Computed values

rhombohedral Li$_{4}$CaSb$_{2}$ in R$\bar{3}$m by PET-MAD-S 1.6 (machine-learned potential) => K$_{0}$ 31 GPa
rhombohedral Co$_{3}$Ga$_{4}$ in R$\bar{3}$m, substitutional Ru on the Co site (RuCo) (11-fold site), 1 in 12 by DFT (PBEsol) => average DOS within approximately ±0.4 eV of the Fermi level 0.710 states/eV per atom
tetragonal CaB$_{2}$C$_{2}$ in I4/mcm, (100) face, 10.7 Å film by r2SCAN meta-GGA => CBM depth below vacuum 3.77 eV
trigonal K$_{2}$PbSnAs$_{2}$ in P3m1, neutral vacant K site (VK) (3-fold site), 24-atom cell by DFT-LDA (remark: doubtful) => net magnetic moment of the simulation cell (spin only) 0.000 μB, highest spin magnetic moment among all atomic sites 0.000 μB
Ni2P2O7 in C2/m, (110) surface, 9.9 Å film by HSE06 hybrid DFT (remark: not the ground state) => calculated band gap 4.37 eV
tetragonal TiPt$_{6}$Sn in P4/mmm, substitutional Al on the Sn site (AlSn), 1 in 4 by r2SCAN meta-GGA => energy of substitution -1.45 eV
tetragonal Ag$_{2}$CdSiTe$_{4}$ in I$\bar{4}$2m, (100) face, 12.5 Å film by DFT (PBEsol) => CBM depth below vacuum 4.61 eV
NiAu2In, (100) film, about 8 Å thick ({110} on the underlying tetragonal axes), with Al for the outermost In by DFT (PBEsol) => average nearest-neighbour interatomic distance 2.610 Å, thickness t measured between outermost atomic centres 5.975 Å, substituent–host nearest-neighbor distance in the film 2.601 Å
Ti2MoC3 in Pnma, Sc substituting for Ti (site 1 of 2), 1 in 16 by HSE06 hybrid DFT => average DOS within approximately ±0.4 eV of the Fermi level 0.233 states/eV per atom
rhombohedral Y$_{2}$Ga$_{2}$Se in R$\bar{3}$m, substitutional S on the Se site (SSe), 1 in 7 by DFT (PBEsol) => energy of substitution -0.36 eV
orthorhombic PtPd$_{2}$Cu in Cmcm, (110) face, 10.8 Å film by EAM (force field) => γ$_{surf}$ 2.47 J m-2
Pt4S3Se3Te2 in Cm, sheet, 2 layers by HSE06+D3(BJ) (remark: doubtful) => CBM depth below vacuum 5.26 eV
Ga7P3As2Sb2 in Cm, neutral F interstitial, 42-atom cell, from the pure elements by optPBE-vdW (remark: doubtful: it includes the strain energy of another functional's geometry) => formation energy E$_{f}$ -2.33 eV
YScPd2Ga2 in P-3m1, (11-20) surface, 8.8 Å film by r2SCAN meta-GGA => average nearest-neighbour interatomic distance 2.656 Å, distance between the top and bottom atomic planes of the slab 6.889 Å, separation of the closest pair of atoms 2.519 Å
monoclinic Rb$_{2}$VSe$_{5}$ in C2 by r2SCAN meta-GGA (remark: not the ground state) => mean atomic volume 33.3 Å^3/atom
orthorhombic Y$_{3}$Si in Pnma, (010) face, 9.0 Å film by r2SCAN+SOC => vacuum work function 3.00 eV